Compound & Space group & Functional & Remark & Pugh's ratio B/G & Speed of longitudinal sound waves [km/s] & S-wave velocity V_S [km/s] & Mean sound velocity v_m [km/s] & Θ_D [K] & κ_ph,min [W/m·K] \\
\hline
BaSr2In2 & P4/mbm, tetragonal & r2SCAN & metallic, and in good metals electrons carry most of the heat & 2.40 & 2.81 & 1.45 & 1.63 & 141 & 0.27 \\